Computed values

formula; theory; remark; barrier height from the adsorbed reactant to the transition state [eV]
SiBr₂CH₃* dissociation to SiBrCH₃* + Br* at the (110) surface of tungsten; optB88-vdW//rev-vdW-DF2; "the same calculation in rev-vdW-DF2 missed its lab check; further bonds break past the saddle; the top lies below the separated reactants or products"; 1.69